Simulation summary

When the reaction Rh(hfac)(CO)2* → Rh(CF3C(O)CC(CF3)O)(CO)2* + H* on Rh(111) precovered with 7.6 H per nm² (1.57 nm² cell, hfac: hexafluoroacetylacetonate) is calculated with optB88-vdW//rev-vdW-DF2 (remark: the same calculation in rev-vdW-DF2 missed its lab check on clean surfaces' barriers), the activation barrier from the adsorbed reactant is 1.48 eV, the energy of the transition state relative to the gas-phase reactant is -1.61 eV and the energy of the transition state less that on the clean surface, both relative to the gas is 0.31 eV. We ran optB88-vdW//rev-vdW-DF2 on CH3OH* → CH3O* + H* on Ir(111) already carrying 7.8 × 10¹⁴ CO/cm² (in-plane cell area 1.03 nm²) (remark: the same calculation in rev-vdW-DF2 missed its lab check on clean surfaces' barriers; the layer rearranges into a higher form than its reference, and a lower one may exist) and found that its activation barrier from the adsorbed reactant is 0.81 eV, its reverse activation barrier from the separately adsorbed products is 0.60 eV, its energy of the transition state relative to the gas-phase reactant is 0.35 eV and its energy of the transition state less that on the clean surface, both relative to the gas is 0.34 eV. When (CH3)3CNH2* decomposition to CH3C(CH2)(CH3)NH2* and H* on the (110) face of molybdenum carrying 2.3 acetylacetonate groups per square nanometer (1.75 nm² cell, acac: acetylacetonate) is calculated with r2SCAN+rVV10//rev-vdW-DF2 (remark: the same calculation in rev-vdW-DF2 missed its lab check on clean surfaces' barriers; the layer has a lower arrangement that the search missed), the activation barrier from the adsorbed reactant is 0.79 eV. When the reaction NiCp(NO)* → Ni(cyclo[CCHCHCHCH])(NO)* + H* on Ni/Si-terminated NiSi(111) precovered with 2.6 H per nm² (1.16 nm² cell) is calculated with optB88-vdW//rev-vdW-DF2 (remark: the same calculation in rev-vdW-DF2 missed its lab check on clean surfaces' barriers; the layer rearranges into a higher form than its reference, and a lower one may exist), the activation barrier from the adsorbed reactant is 1.65 eV, the energy of the transition state relative to the gas-phase reactant is -0.72 eV and the energy of the transition state less that on the clean surface, both relative to the gas is 0.37 eV. We ran RPBE//rev-vdW-DF2 on the elementary step CH3CH(CH3)OH* → CH3CH(CH3)O* + H* on Ru(0001) precovered with 1.9 cyclopentadienyl groups per nm² (in-plane cell area 1.59 nm²) (remark: the reactant is unbound in this method, so this means little) and found that its activation barrier from the adsorbed reactant is 0.69 eV. When the reaction Hf(NH3)Cp2Cl* → Hf(NH2)Cp2Cl* + H* on Hf/N-terminated HfN(100) is calculated with RPBE//rev-vdW-DF2, the activation barrier from the adsorbed reactant is 0.83 eV. We ran rev-vdW-DF2 on the reaction SiBr3Cl* → SiBr3* + Cl* on Si-terminated ZrSi2(021) (axes c < a < b) (remark: this method missed its lab check; DFT didn't follow the whole path) and found that its activation barrier from the adsorbed reactant is 0.20 eV and its energy of the transition state relative to the gas-phase reactant is -0.28 eV. We ran RPBE//rev-vdW-DF2 on the surface reaction CHCNH2_ads → CHCNH_ads + H_ads on CoSi2(110), Co/Si termination and found that its activation barrier from the adsorbed reactant is 1.46 eV and its energy of the transition state relative to the gas-phase reactant is -0.66 eV. We ran rev-vdW-DF2 on the surface reaction AlH(N(CH3)2)(ads) → Al(N(CH3)2)(ads) + H(ads) on RuAl(110) with Al/Ru termination (remark: this method missed its lab check; the top lies below the separated reactants or products) and found that its activation barrier from the adsorbed reactant is 0.06 eV. When the reaction Sc(acac)3* → Sc(CH3C(O)CHC(CH2)O)(acac)2* + H* on Al/Sc-terminated Al3Sc(111) precovered with 10.3 Sc per nm² (2.03 nm² cell, acac: acetylacetonate) is calculated with r2SCAN+rVV10//rev-vdW-DF2 (remark: the same calculation in rev-vdW-DF2 missed its lab check on clean surfaces' barriers; the surface itself rearranges; may include the slab's own magnetism; it may split as it lands), the activation barrier from the adsorbed reactant is 0.64 eV. When the Mo(C6H6)2* → Mo(C6H6)* + C6H6* step on Si-terminated tetragonal-phase MoSi2(112) at a CH3 pre-coverage of 4.8 nm⁻² (in-plane cell area 1.65 nm²) is calculated with r2SCAN+rVV10//rev-vdW-DF2 (remark: the same calculation in rev-vdW-DF2 missed its lab check on clean surfaces' barriers; the barrier may be too high, as the path starts above the reactants' lowest state; the layer rearranges into a higher form than its reference, and a lower one may exist; the path may rise further; only an estimate, as no saddle converged), the activation barrier from the adsorbed reactant is 0.93 eV and the energy of the transition state relative to the gas-phase reactant is 0.27 eV. We ran optB88-vdW//rev-vdW-DF2 on the reaction Al(CH3CH(CH2)CH3)3Cl* → Al(CH3CH(CH2)CH3)3* + Cl* on Al/Cu-terminated η2-CuAl(001) (axes b < c < a) (remark: the same calculation in rev-vdW-DF2 missed its lab check) and found that its activation barrier from the adsorbed reactant is 0.58 eV. When bond scission in Si3H8* giving SiH3SiH2* and SiH3* on the Si-terminated (10-12) facet of TaSi2 bearing 11.8 Si adatoms per nm² (in-plane cell area 1.53 nm²) is calculated with optB88-vdW//rev-vdW-DF2 (remark: the same calculation in rev-vdW-DF2 missed its lab check on clean surfaces' barriers), the activation barrier from the adsorbed reactant is 1.15 eV, the reverse activation barrier from the separately adsorbed products is 2.41 eV and the energy of the transition state relative to the gas-phase reactant is 0.38 eV. We ran r2SCAN+rVV10//rev-vdW-DF2 on the reaction Ni(acac)2* → Ni(CH3C(O)CHC(CH2)O)(acac)* + H* on Al-terminated NiAl(100) (acac: acetylacetonate) (remark: the same calculation in rev-vdW-DF2 missed its lab check) and found that its activation barrier from the adsorbed reactant is 0.96 eV and its energy of the transition state relative to the gas-phase reactant is -6.07 eV. We ran rev-vdW-DF2 on Si3H8(ads) → SiH3SiHSiH3(ads) + H(ads) on Si-terminated Mo3Si(110), CO-precovered at 3.0 nm⁻² (in-plane cell area 1.35 nm²) (remark: this method missed its lab check on clean surfaces' barriers; it may split as it lands) and found that its activation barrier from the adsorbed reactant is 0.49 eV.